Computed values

| formula | space group | system | method | remark | result |
|---|---|---|---|---|---|
| Ga3AlSb4 | R3m | +1.12% shear strain between [0001] and [1-100] | LDA | - | ΔE vs. the undeformed cell 0.317 meV/atom; σ_shear 0.324 GPa |
| Y3ScSi6N8O6 | Cm, no. 8 | uniaxial strain ∥ [100]: +0.5% | PBEsol | - | ΔE vs. the undeformed cell 0.229 meV/atom; uniaxial tensile stress (negative in compression) 1.433 GPa |
| ordered Zr0.25Ti0.75O2 | C222, no. 21 | (010) biaxial strain, ε_∥ = +3%, ε_⊥ = 0 | GFN1-xTB (tight binding) | - | ΔE vs. the undeformed cell 19.32 meV/atom; mean in-plane stress σ_∥ (positive = tensile) 8.744 GPa |
| Au3Cu3Sn2 | Amm2 | -3% uniaxial strain along [010] | PET-OMat-S (machine-learned potential) | - | ΔE vs. the undeformed cell 1.991 meV/atom; uniaxial tensile stress (negative in compression) -1.091 GPa |
| ordered Si0.5Ge0.3Sn0.2 | R3m, no. 160 | uniaxial strain ∥ [0001]: +2.4% | GFN1-xTB (tight binding) | - | ΔE vs. the undeformed cell 4.587 meV/atom; uniaxial tensile stress (negative in compression) 2.338 GPa |
| SiGe | Pmm2 | +2.4% biaxial strain in the (001) plane, other dimensions held | vdW-DF | - | ΔE vs. the undeformed cell 12.14 meV/atom; mean in-plane stress σ_∥ (positive = tensile) 3.302 GPa |
| zinc-blende InAs | F-43m | +1.5% uniaxial strain along [111] | GFN1-xTB (tight binding) | - | ΔE vs. the undeformed cell 1.002 meV/atom; uniaxial tensile stress (negative in compression) 0.798 GPa |
| HfO2 | Pca21 | +2% biaxial strain in the (001) plane | SevenNet-0 (machine-learned potential) | - | ΔE vs. the undeformed cell 11.24 meV/atom; mean in-plane stress σ_∥ (positive = tensile) 7.407 GPa |
| tin magnesium oxide SnMgO2 | P21/m, no. 11 | -1.5% equibiaxial strain in (001) | PET-OMAD-S (machine-learned potential) | - | ΔE vs. the undeformed cell 0.865 meV/atom; mean in-plane stress σ_∥ (positive = tensile) -0.717 GPa |
| ordered W0.75Mo0.25Si2 | C2/m, no. 12 | under uniaxial strain of +1.5% in the [010] direction, other dimensions fixed | MACE-MPA-0 (machine-learned potential) | - | ΔE vs. the undeformed cell 5.033 meV/atom; uniaxial tensile stress (negative in compression) 7.852 GPa |
| Mg14AlSb | P-6m2 | -1.2% biaxial strain in the (10-10) plane | PBE | doubtful | ΔE vs. the undeformed cell 1.389 meV/atom |
| WMoS3Te | P3m1, no. 156 | +3% equibiaxial strain in (0001) | PET-MAD-S 1.6+D3(BJ) (machine-learned potential) | - | ΔE vs. the undeformed cell 25.21 meV/atom; mean in-plane stress σ_∥ (positive = tensile) 6.565 GPa |
| WMo3S7Se | P3m1 | +2% biaxial strain in the (0001) plane, other dimensions held | r2SCAN+rVV10 | - | ΔE vs. the undeformed cell 12.81 meV/atom; mean in-plane stress σ_∥ (positive = tensile) 5.359 GPa |
| antiperovskite Sc3BPb | - | +4.5% [110]/[001] shear strain | SevenNet-0 (machine-learned potential) | - | ΔE vs. the undeformed cell 1.528 meV/atom; σ_shear 0.538 GPa |
| ordered Ga0.5Al0.5N | P4/mmm, no. 123 | uniaxial strain ∥ [001]: -2% | PBE | - | ΔE vs. the undeformed cell 3.256 meV/atom; uniaxial tensile stress (negative in compression) -5.655 GPa |
| In2SbBi | P21/m | +2.4% biaxial strain in the (001) plane | PBEsol | doubtful | ΔE vs. the undeformed cell 5.225 meV/atom |
| aluminum vanadium carbide AlVC2 | P3m1, no. 156 | +1% equibiaxial strain in (0001) | PET-OMat-S (machine-learned potential) | - | ΔE vs. the undeformed cell 2.653 meV/atom; mean in-plane stress σ_∥ (positive = tensile) 3.656 GPa |
| CoPd | R-3m | -0.75% biaxial strain in the (10-10) plane | EAM (force field) | - | ΔE vs. the undeformed cell 1.322 meV/atom; mean in-plane stress σ_∥ (positive = tensile) -2.128 GPa |
| cubic SrTiO3 | Pm-3m, no. 221 | under uniaxial strain of -3% in the [001] direction, other dimensions fixed | PBEsol | - | ΔE vs. the undeformed cell 13.34 meV/atom; uniaxial tensile stress (negative in compression) -12.28 GPa |
| Si2C3 | I-4m2 | +3.6% shear strain between [110] and [001] | PET-OMAD-S (machine-learned potential) | - | ΔE vs. the undeformed cell 8.691 meV/atom; σ_shear 8.177 GPa |
| In4P2AsSb | P-4m2, no. 115 | (001) biaxial strain, ε_∥ = +1.5%, ε_⊥ = 0 | MACE-MPA-0 (machine-learned potential) | - | ΔE vs. the undeformed cell 4.793 meV/atom; mean in-plane stress σ_∥ (positive = tensile) 1.676 GPa |
| B2 FeAl | - | uniaxial strain ∥ [001]: +2% | EAM (force field) | - | ΔE vs. the undeformed cell 0.598 meV/atom; uniaxial tensile stress (negative in compression) 0.565 GPa |
| strontium lead ruthenium oxide SrPbRu2O6 | I-42m, no. 121 | +1% equibiaxial strain in (110) | MACE-MPA-0 (machine-learned potential) | - | ΔE vs. the undeformed cell 1.706 meV/atom; mean in-plane stress σ_∥ (positive = tensile) 2.136 GPa |
| indium sulfide InS | C2/m, no. 12 | +3% equibiaxial strain in (010) | PBE+D3(BJ) | - | ΔE vs. the undeformed cell 11.73 meV/atom; mean in-plane stress σ_∥ (positive = tensile) 2.702 GPa |